Simulation summary

(110) KNH2 surface (space group P2_1/m), outermost layer H, subsurface H and KN, from the bulk band edges / HSE / electron affinity (EA): 0.04 eV
(111) Ba2CuTeO6 surface (space group P-1), outermost layer Ba, subsurface O, from the bulk band edges / r²SCAN / electron affinity (EA): 3.02 eV
(110) AgSiF5 surface (space group C2/c), outermost layer F, subsurface Ag, from the bulk band edges / HSE / electron affinity (EA): 3.26 eV
(001) Ba3Fe2O5Te surface (space group P4/mmm), outermost layer half a plane of Te, subsurface Ba, from the bulk band edges / HSE / electron affinity (EA): 4.51 eV
Ba3Ti2S7 (space group I4/mmm), (110) surface, ending in half a plane of S over Ba3Ti2S3, from the bulk band edges / HSE / electron affinity (EA): 5.28 eV
(110) vacancy-ordered double perovskite Cs2PtCl6 surface, outermost layer 2 Cl, subsurface Cs2PtCl2, from the bulk band edges / r²SCAN+rVV10 / electron affinity (EA): 5.15 eV
Ba2ZnSe3 (space group Pnma), (001) surface, ending in Zn over Se, from the bulk band edges / r²SCAN+rVV10 / electron affinity (EA): 3.38 eV
(010) TlAlI4 surface (space group P2_1/c), outermost layer I (out of AlI2), subsurface I, AlI (out of AlI2) and I, from the bulk band edges / r²SCAN+rVV10 / electron affinity (EA): 2.84 eV
(100) Ca5Al6O14 surface (space group Cmc2_1), outermost layer CaAl2O4, subsurface 2 O, from the bulk band edges / HSE / electron affinity (EA): 1.65 eV
SrZr4(AsO4)6 (space group R-3), (10-14) surface, ending in O over Zr2O2, from the bulk band edges / HSE / electron affinity (EA): 2.26 eV
(001) SnS2O6F2 surface (space group P2_1/c), outermost layer O, subsurface O, S, F, O, F and Sn, from the bulk band edges / HSE / electron affinity (EA): 3.88 eV
perovskite BaZrS3 (space group Pnma), (100) surface, ending in 2 S over Ba, from the bulk band edges / r²SCAN+rVV10 / electron affinity (EA): 5.08 eV
Cs2CoO3 (space group Cmce), (021) surface, ending in Cs over O (out of CoO), Cs, O, Co (out of CoO), O and 2 O, from the bulk band edges / HSE / electron affinity (EA): 1.17 eV
(10-10) Cs2CeCl6 surface (space group P-3m1), outermost layer CsCl, subsurface 2 Cl, from the bulk band edges / HSE / electron affinity (EA): 4.15 eV
Cd2ZnSe3 (space group Imm2), (010) surface, ending in CdSe over ZnSe, from the bulk band edges / HSE / electron affinity (EA): 4.54 eV
(100) SmEr3S6 surface (space group P2_1/m), outermost layer S, subsurface Er, from the bulk band edges / HSE (remark: 4f levels left out) / electron affinity (EA): 3.83 eV
beta-LaSc3(BO3)4 (space group R32), (11-23) surface, ending in O over 2 O, O and La, from the bulk band edges / HSE / electron affinity (EA): 1.19 eV
(10-14) ilmenite MgSnO3 surface, outermost layer half a plane of O, subsurface 2 O and MgSn, from the bulk band edges / r²SCAN / electron affinity (EA): 4.41 eV
(01-12) huntite-type LaFe3(BO3)4 surface, outermost layer half a plane of O, subsurface FeB, half a plane of O and O, from the bulk band edges / HSE / electron affinity (EA): 3.64 eV
Sc2Te5O13 (space group P-1), (001) surface, ending in Te (out of TeO) over O (out of TeO) and O, from the bulk band edges / r²SCAN+rVV10 / electron affinity (EA): 2.24 eV
(100) FeVMoO7 surface (space group P-1), outermost layer O, subsurface O and Fe, from the bulk band edges / HSE / electron affinity (EA): 5.09 eV
(010) BaSrSiS4 surface (space group P2_1/m), outermost layer half a plane of S, subsurface BaSrSiS2, from the bulk band edges / HSE / electron affinity (EA): 2.62 eV
(10-1) Ca2ScTaO6 surface (space group P2_1/m), outermost layer CaO2, subsurface Ca, from the bulk band edges / HSE / electron affinity (EA): 1.05 eV
(001) Sr2Si5N8 surface (space group Pmn2_1), outermost layer Si, subsurface Sr, from the bulk band edges / HSE / electron affinity (EA): -0.47 eV